Calculated properties

According to r2SCAN meta-GGA, a Ga atom (bonded to 5 O; 2.56 Å from the defect) at interstitial H (charge -1; as H on metal; nearest metals Ga at 1.7 Å, In at 2.0 Å, Ga at 2.6 Å, In at 3.6 Å and Ga at 3.7 Å) in amorphous indium gallium oxide with an atomic In:Ga ratio of 3:1 (remark: not checked against measurements; a learned potential made the glass; usually not the lowest form at this charge; without the cell's charged background, about 0.2 eV higher per unit of positive charge; with the core hole its sign may differ) has an initial-state Ga 1s binding energy relative to the average for gallium in the defect-free film of 0.23 eV and a Ga 1s binding energy shift in the initial-state approximation, relative to the same atom without the defect of 0.03 eV.
At the r2SCAN meta-GGA level, a Ga atom (bonded to 4 O; 2.88 Å from the defect) at interstitial H (charge -1; as H on metal; nearest metals Ga at 1.5 Å, Zn at 2.4 Å, Ga at 2.5 Å, Ga at 2.9 Å and Ga at 3.3 Å) in amorphous gallium zinc oxide with an atomic Ga:Zn ratio of 2:1 (remark: not checked against measurements; a learned potential made the glass; usually not the lowest form at this charge; without the cell's charged background, about 0.2 eV higher per unit of positive charge; with the core hole its sign may differ) shows an initial-state Ga 1s binding energy relative to the average for gallium in the defect-free film of -0.49 eV and a Ga 1s binding energy shift in the initial-state approximation, relative to the same atom without the defect of -0.57 eV.
According to r2SCAN meta-GGA, a Ga atom (bonded to 5 O; 3.38 Å from the defect) at an O vacancy holding one H (charge +1; as H on metal; the missing O was bonded to 2 In and 2 Ga; nearest metals Ga at 1.8 Å, In at 2.2 Å, Ga at 2.3 Å, In at 2.4 Å and Ga at 3.4 Å) in amorphous indium gallium oxide with an atomic In:Ga ratio of 2:1 (remark: not checked against measurements; a learned potential made the glass; the structure isn't a minimum in HSE06; without the cell's charged background, about 0.2 eV higher per unit of positive charge; with the core hole its sign may differ) has an initial-state Ga 1s binding energy relative to the average for gallium in the defect-free film of 0.11 eV and a Ga 1s binding energy shift in the initial-state approximation, relative to the same atom without the defect of 0.06 eV.
According to r2SCAN meta-GGA, a Ga atom (bonded to 4 O; 3.15 Å from the defect) at interstitial H (charge +1; as a hydroxyl; nearest metals Ga at 2.4 Å, Ga at 2.5 Å, Ga at 2.6 Å, In at 2.8 Å and Ga at 2.8 Å) in amorphous In-Ga oxide (In:Ga = 1:5) (remark: not checked against measurements; a learned potential made the glass; without the cell's charged background, about 0.2 eV higher per unit of positive charge; with the core hole its sign may differ) has an initial-state Ga 1s binding energy relative to the average for gallium in the defect-free film of -0.17 eV and a Ga 1s binding energy shift in the initial-state approximation, relative to the same atom without the defect of 0.10 eV.
At the r2SCAN meta-GGA level, a Ga atom (bonded to 5 O; to 4 O without the defect; 3.21 Å from the defect) at interstitial H (charge -1; as H on metal; nearest metals Ga at 1.5 Å, Zn at 2.8 Å, Zn at 2.9 Å, Ga at 3.1 Å and Ga at 3.2 Å) in amorphous gallium zinc oxide with an atomic Ga:Zn ratio of 1:1 (remark: not checked against measurements; a learned potential made the glass; usually not the lowest form at this charge; without the cell's charged background, about 0.2 eV higher per unit of positive charge; with the core hole its sign may differ) shows an initial-state Ga 1s binding energy relative to the average for gallium in the defect-free film of -0.65 eV and a Ga 1s binding energy shift in the initial-state approximation, relative to the same atom without the defect of -0.37 eV.
According to r2SCAN meta-GGA, a Ga atom (neighbours O at 1.79, 1.80, 1.85 and 1.87 Å; nearest metal Zn at 3.21 Å; 2.52 Å from the defect) at interstitial H (charge +1; as a hydroxyl; nearest metals Zn at 2.5 Å, Ga at 2.5 Å, Zn at 2.6 Å, Zn at 2.9 Å and Zn at 3.1 Å) in amorphous gallium zinc oxide with an atomic Ga:Zn ratio of 1:2 (remark: not checked against measurements; a learned potential made the glass; without the cell's charged background, about 0.2 eV higher per unit of positive charge; with the core hole its sign may differ) has an initial-state Ga 1s binding energy relative to the average for gallium in the defect-free film of 0.05 eV and a Ga 1s binding energy shift in the initial-state approximation, relative to the same atom without the defect of 0.72 eV.
At the r2SCAN meta-GGA level, a Ga atom (bonded to 4 O; 3.08 Å from the defect) at an O vacancy holding one H (charge +1; as H on metal; the missing O was bonded to 1 In and 2 Ga; nearest metals Ga at 2.0 Å, In at 2.1 Å, Ga at 2.2 Å, Ga at 3.1 Å and In at 3.6 Å) in In-Ga-Zn oxide (amorphous, 1:4:1 metal atomic ratio) (remark: not checked against measurements; a learned potential made the glass; without the cell's charged background, about 0.2 eV higher per unit of positive charge; with the core hole its sign may differ) shows an initial-state Ga 1s binding energy relative to the average for gallium in the defect-free film of -0.31 eV and a Ga 1s binding energy shift in the initial-state approximation, relative to the same atom without the defect of -0.16 eV.
At the r2SCAN meta-GGA level, a Ga atom (bonded to 4 O; 1.89 Å from the defect) at an O vacancy (charge +2; the missing O was bonded to 1 In, 1 Ga and 1 Zn; nearest metals Zn at 1.7 Å, Ga at 1.9 Å, In at 2.3 Å, Ga at 3.5 Å and Ga at 3.8 Å) in amorphous In-Ga-Zn oxide (In:Ga:Zn = 2:3:1) (remark: not checked against measurements; a learned potential made the glass; without the cell's charged background, about 0.2 eV higher per unit of positive charge; with the core hole its sign may differ) shows an initial-state Ga 1s binding energy relative to the average for gallium in the defect-free film of -0.21 eV and a Ga 1s binding energy shift in the initial-state approximation, relative to the same atom without the defect of 0.46 eV.
According to r2SCAN meta-GGA, a Ga atom (bonded to 4 O; 2.90 Å from the defect) at an O vacancy (charge +2; the missing O was bonded to 2 In and 1 Zn; nearest metals In at 2.3 Å, In at 2.5 Å, Zn at 2.8 Å, Ga at 2.9 Å and Ga at 3.0 Å) in In-Ga-Zn oxide (amorphous, 2:1:3 metal atomic ratio) (remark: not checked against measurements; a learned potential made the glass; without the cell's charged background, about 0.2 eV higher per unit of positive charge; with the core hole its sign may differ) has an initial-state Ga 1s binding energy relative to the average for gallium in the defect-free film of 0.07 eV and a Ga 1s binding energy shift in the initial-state approximation, relative to the same atom without the defect of -0.22 eV.
At the r2SCAN meta-GGA level, a Ga atom (bonded to 4 O; 3.80 Å from the defect) at an O vacancy holding one H (charge -1; as H on metal; the missing O was bonded to 2 Ga and 1 Zn; nearest metals Ga at 1.4 Å, Ga at 1.8 Å, Zn at 2.8 Å, Ga at 3.2 Å and Ga at 3.3 Å) in amorphous Ga-Zn oxide (Ga:Zn = 5:1) (remark: not checked against measurements; a learned potential made the glass; metals trap two of the electrons; without the cell's charged background, about 0.2 eV higher per unit of positive charge; with the core hole its sign may differ) shows an initial-state Ga 1s binding energy relative to the average for gallium in the defect-free film of -0.24 eV and a Ga 1s binding energy shift in the initial-state approximation, relative to the same atom without the defect of -0.19 eV.